Simulation summary

vdW-DF2 gives HfSeI2 (R3m) a lowest optical phonon frequency at Γ (imaginary shown as negative) of 63.15 cm-1.

PET-OMat-S (machine-learned potential) gives Ca2Cu2In3 (No. 12) a lowest optical phonon frequency at Γ (imaginary shown as negative) of 58.07 cm-1.

PBEsol gives Ag6Au3In2 (No. 12) a lowest optical phonon frequency at Γ (imaginary shown as negative) of 42.53 cm-1.

MACE-MPA-0 (machine-learned potential) gives CaFeH6Sr (No. 216) a lowest optical phonon frequency at Γ (imaginary shown as negative) of 160.4 cm-1.

PET-OMat-S (machine-learned potential) predicts that Pt6Pd5Si (Cmmm) has a lowest optical phonon frequency at Γ (imaginary shown as negative) of 65.56 cm-1.

r2SCAN predicts that Mg3BN3 (magnesium boron nitride) (No. 123) has a lowest optical phonon frequency at Γ (imaginary shown as negative) of 152.2 cm-1.

r2SCAN+D3(BJ) gives C5H12Cl2N4OZn (No. 2) a lowest optical phonon frequency at Γ (imaginary shown as negative) of 37.56 cm-1.

HSE06+D3(BJ) predicts that C5H4F2OS2 (No. 15) has a lowest optical phonon frequency at Γ (imaginary shown as negative) of 46.21 cm-1.